First-principles data

TiMoMn4 (No. 216), +0.8% (001) biaxial strain by MACE-MPA-0 (machine-learned potential) → energy relative to the unstrained cell 1.163 meV/atom, mean in-plane stress, positive in tension 1.839 GPa
FeNi9Cu2 (No. 123), [001] axis strained uniaxially by +1.2% by mTASK → density of states within about 0.4 eV of the Fermi level 0.865 states/eV per atom, spin polarisation near the Fermi level -69.07 %, largest spin moment on one atom 3.320 μB
Ti3PtSi4 (Pm) by r²SCAN → computed band gap 0.0 eV
FePd2Ni (No. 10), external pressure of 4 GPa by vdW-DF-C09 → net magnetic moment 1.1 μB per atom
Fe4Ga (No. 87) by PBEsol → volume 12 Å³ per atom
NiAg (Pmma) by HSE06 → computed band gap 0.0 eV
C4H5BrN2O (P-1), at 2 GPa by r2SCAN+D4 (remark: doubtful) → mean electron effective mass 2.55 electron masses
lead zirconium oxide (PbZrO3) (No. 38), [001] axis strained uniaxially by +1.5% by PBEsol → mean electron effective mass 0.35 electron masses